polar Pca2₁ HfO2 with cation-site fractions of 3.12% Gd and 3.12% Nb, stress-free, one quasi-random Hf30GdNbO64 cell, single domain, axis 1 the long one and 3 along the polarization as counted from fluorite by r2SCAN+rVV10 (remark: not checked against measurements) -> d33 piezoelectric coefficient -2.2 pm/V, d31 piezoelectric coefficient -3.0 pm/V, d32 piezoelectric coefficient -1.9 pm/V, d15 piezoelectric coefficient -2.5 pm/V, d24 piezoelectric coefficient 7.0 pm/V, substrate-clamped piezoelectric response d33,f along c -3.67 pm/V
polar Pca2₁ HfO2 with cation-site fractions of 12.5% Gd and 12.5% Ta, stress-free, one quasi-random Hf24Gd4Ta4O64 cell, single domain, axis 1 the long one and 3 along the polarization as counted from fluorite by r2SCAN (remark: not checked against measurements) -> d33 piezoelectric coefficient -2.4 pm/V, d31 piezoelectric coefficient -6.3 pm/V, d32 piezoelectric coefficient -1.6 pm/V, d15 piezoelectric coefficient -4.7 pm/V, d24 piezoelectric coefficient 8.1 pm/V, substrate-clamped piezoelectric response d33,f along c -4.43 pm/V
polar orthorhombic (Pca21) Hf0.5Zr0.5O2 with Si on 3.12% of the cation sites and uncompensated vacancies on 1.56% of the O sites, stress-free, one quasi-random Zr16Hf15SiO63 cell, single domain, axis 1 the long one and 3 along the polarization as counted from fluorite by r2SCAN+rVV10 (remark: not checked against measurements) -> d33 piezoelectric coefficient -1.7 pm/V, d31 piezoelectric coefficient -2.7 pm/V, d32 piezoelectric coefficient -2.8 pm/V, d15 piezoelectric coefficient -2.4 pm/V, d24 piezoelectric coefficient 7.9 pm/V, substrate-clamped piezoelectric response d33,f along c -3.37 pm/V
polar orthorhombic (Pca21) Hf0.5Zr0.5O2 with Pb on 3.12% of the cation sites and compensating vacancies on 1.56% of the O sites, stress-free, one quasi-random Zr16Hf15PbO63 cell, single domain, axis 1 the long one and 3 along the polarization as counted from fluorite by r2SCAN (remark: not checked against measurements) -> d33 piezoelectric coefficient -1.5 pm/V, d31 piezoelectric coefficient -3.9 pm/V, d32 piezoelectric coefficient -2.9 pm/V, d15 piezoelectric coefficient -3.7 pm/V, d24 piezoelectric coefficient 7.6 pm/V, substrate-clamped piezoelectric response d33,f along c -3.44 pm/V